We ran DFT (r2SCAN) on ordered CaGa$_{3.5}$Al$_{0.5}$ (P$\bar{4}$m2) and found that its interband ε2 (3 eV) is 22 and its interband ε2 (5 eV) is 5.4.
We ran DFT (r2SCAN) on BaAu$_{4}$Ga (C2/m) and found that its interband ε2 (3 eV) is 6.1 and its interband ε2 (5 eV) is 5.5.
When SrYRu$_{2}$Si$_{2}$ (P4mm) is calculated with DFT (r2SCAN), the interband ε2 (0.5 eV) is 25, the interband ε2 (0.75 eV) is 25, the interband ε2 (1 eV) is 23, the interband ε2 (1.25 eV) is 21, the interband ε2 (1.5 eV) is 15 and the interband ε2 (2 eV) is 13.
When half-Heusler MgCuSb (F$\bar{4}$3m) is calculated with DFT (r2SCAN), the interband ε2 (3 eV) is 31 and the interband ε2 (5 eV) is 7.4.
We ran DFT (r2SCAN) on PdSnSe (Pca2$_{1}$) and found that its interband ε2 (0.5 eV) is 5.0, its interband ε2 (0.75 eV) is 15, its interband ε2 (1 eV) is 20, its interband ε2 (1.25 eV) is 20, its interband ε2 (1.5 eV) is 20 and its interband ε2 (2 eV) is 32.
When Ta4Ru5Al (P4/mmm) is calculated with DFT (r2SCAN), the interband ε2 (0.5 eV) is 76, the interband ε2 (0.75 eV) is 52, the interband ε2 (1 eV) is 26, the interband ε2 (1.25 eV) is 22, the interband ε2 (1.5 eV) is 20 and the interband ε2 (2 eV) is 21.
We ran DFT (r2SCAN) on La2BiNF (I-4m2) and found that its interband ε2 (0.5 eV) is 2.6, its interband ε2 (0.75 eV) is 0.83, its interband ε2 (1 eV) is 0.82, its interband ε2 (1.25 eV) is 1.3, its interband ε2 (1.5 eV) is 1.1 and its interband ε2 (2 eV) is 1.3.
We ran DFT (r2SCAN) on CaHf$_{2}$Ir$_{3}$ (P4/mmm) and found that its interband ε2 (0.5 eV) is 51, its interband ε2 (0.75 eV) is 41, its interband ε2 (1 eV) is 33, its interband ε2 (1.25 eV) is 28, its interband ε2 (1.5 eV) is 24 and its interband ε2 (2 eV) is 13.
When CaMnCoSi$_{2}$ (I$\bar{4}$m2) is calculated with DFT (r2SCAN), the interband ε2 (3 eV) is 13 and the interband ε2 (5 eV) is 6.4.
When Y2CTe (R3m) is calculated with DFT (r2SCAN), the interband ε2 (0.5 eV) is 0.23, the interband ε2 (0.75 eV) is 5.3, the interband ε2 (1 eV) is 5.8, the interband ε2 (1.25 eV) is 6.7, the interband ε2 (1.5 eV) is 7.8 and the interband ε2 (2 eV) is 10.
When Cs3Sn4Br12 (Im-3m) is calculated with r2SCAN+rVV10, the interband ε2 (3 eV) is 4.9 and the interband ε2 (5 eV) is 3.2.
When La$_{2}$Ga$_{2}$Al (P4/mbm) is calculated with DFT (r2SCAN), the interband ε2 (0.5 eV) is 35, the interband ε2 (0.75 eV) is 38, the interband ε2 (1 eV) is 40, the interband ε2 (1.25 eV) is 35, the interband ε2 (1.5 eV) is 31 and the interband ε2 (2 eV) is 27.
When Ca$_{3}$LaIr$_{8}$ (P3m1) is calculated with DFT (r2SCAN), the interband ε2 (3 eV) is 14 and the interband ε2 (5 eV) is 7.0.
We ran DFT (r2SCAN) on La$_{2}$ScZrP$_{4}$ (P2/m) and found that its interband ε2 (0.5 eV) is 2.0, its interband ε2 (0.75 eV) is 0.96, its interband ε2 (1 eV) is 0.74, its interband ε2 (1.25 eV) is 5.6, its interband ε2 (1.5 eV) is 6.8 and its interband ε2 (2 eV) is 11.
We ran DFT (r2SCAN) on Pd$_{13}$S$_{3}$ (Fd$\bar{3}$m) and found that its interband ε2 (0.5 eV) is 94, its interband ε2 (0.75 eV) is 57, its interband ε2 (1 eV) is 46, its interband ε2 (1.25 eV) is 33, its interband ε2 (1.5 eV) is 22 and its interband ε2 (2 eV) is 18.
When Nb$_{2}$V$_{4}$C$_{3}$P$_{3}$ (C2/c) is calculated with DFT (r2SCAN), the interband ε2 (3 eV) is 15 and the interband ε2 (5 eV) is 12.
We ran DFT (r2SCAN) on CaCd$_{2}$In (Cmcm) and found that its interband ε2 (3 eV) is 11 and its interband ε2 (5 eV) is 4.0.
We ran DFT (r2SCAN) on Rh$_{6}$ZnAs$_{4}$ (P$\bar{6}$m2) and found that its interband ε2 (3 eV) is 16 and its interband ε2 (5 eV) is 9.9.
We ran DFT (r2SCAN) on Ta$_{6}$AlSi (Pm$\bar{3}$) and found that its interband ε2 (0.5 eV) is 77, its interband ε2 (0.75 eV) is 47, its interband ε2 (1 eV) is 23, its interband ε2 (1.25 eV) is 25, its interband ε2 (1.5 eV) is 34 and its interband ε2 (2 eV) is 23.
We ran DFT (r2SCAN) on CaPtAl$_{3}$ (Pnma) and found that its interband ε2 (3 eV) is 14 and its interband ε2 (5 eV) is 6.7.
When Sc$_{5}$Mg$_{2}$RuIr$_{2}$ (P4/mbm) is calculated with DFT (r2SCAN), the interband ε2 (3 eV) is 13 and the interband ε2 (5 eV) is 9.1.
When Y2IrAs (Amm2) is calculated with DFT (r2SCAN), the interband ε2 (0.5 eV) is 21, the interband ε2 (0.75 eV) is 28, the interband ε2 (1 eV) is 29, the interband ε2 (1.25 eV) is 27, the interband ε2 (1.5 eV) is 16 and the interband ε2 (2 eV) is 15.
We ran DFT (r2SCAN) on Pt$_{12}$Si$_{5}$ (I4/m) and found that its interband ε2 (3 eV) is 13 and its interband ε2 (5 eV) is 8.4.
We ran DFT (r2SCAN) on Sr$_{2}$Pt$_{6}$AlB (R$\bar{3}$m) and found that its interband ε2 (3 eV) is 13 and its interband ε2 (5 eV) is 5.5.
We ran DFT (r2SCAN) on SrCaPd$_{4}$Sn$_{2}$ (P$\bar{6}$m2) and found that its interband ε2 (3 eV) is 6.6 and its interband ε2 (5 eV) is 6.0.
We ran DFT (r2SCAN) on CaLa$_{5}$Ag$_{6}$ (Cmmm) and found that its interband ε2 (0.5 eV) is 61, its interband ε2 (0.75 eV) is 38, its interband ε2 (1 eV) is 25, its interband ε2 (1.25 eV) is 16, its interband ε2 (1.5 eV) is 11 and its interband ε2 (2 eV) is 11.
When LaNiGe (I4$_{1}$md) is calculated with DFT (r2SCAN), the interband ε2 (0.5 eV) is 69, the interband ε2 (0.75 eV) is 43, the interband ε2 (1 eV) is 43, the interband ε2 (1.25 eV) is 24, the interband ε2 (1.5 eV) is 18 and the interband ε2 (2 eV) is 14.
When La$_{2}$YCoIn (P4/mmm) is calculated with DFT (r2SCAN), the interband ε2 (0.5 eV) is 66, the interband ε2 (0.75 eV) is 53, the interband ε2 (1 eV) is 42, the interband ε2 (1.25 eV) is 26, the interband ε2 (1.5 eV) is 13 and the interband ε2 (2 eV) is 16.
When Zr3AuAl3Si2 (P-62m) is calculated with DFT (r2SCAN), the interband ε2 (0.5 eV) is 62, the interband ε2 (0.75 eV) is 39, the interband ε2 (1 eV) is 35, the interband ε2 (1.25 eV) is 35, the interband ε2 (1.5 eV) is 31 and the interband ε2 (2 eV) is 24.
When Sc$_{4}$SiSe$_{3}$ (I4/mmm) is calculated with DFT (r2SCAN), the interband ε2 (0.5 eV) is 19, the interband ε2 (0.75 eV) is 12, the interband ε2 (1 eV) is 5.4, the interband ε2 (1.25 eV) is 5.5, the interband ε2 (1.5 eV) is 6.8 and the interband ε2 (2 eV) is 8.2.
When Y$_{2}$MgRh$_{4}$Ga$_{3}$ (P$\bar{4}$m2) is calculated with DFT (r2SCAN), the interband ε2 (0.5 eV) is 52, the interband ε2 (0.75 eV) is 48, the interband ε2 (1 eV) is 36, the interband ε2 (1.25 eV) is 28, the interband ε2 (1.5 eV) is 27 and the interband ε2 (2 eV) is 18.
We ran DFT (r2SCAN) on Sr$_{2}$Pd$_{6}$Si (R$\bar{3}$m) and found that its interband ε2 (0.5 eV) is 41, its interband ε2 (0.75 eV) is 34, its interband ε2 (1 eV) is 23, its interband ε2 (1.25 eV) is 17, its interband ε2 (1.5 eV) is 22 and its interband ε2 (2 eV) is 16.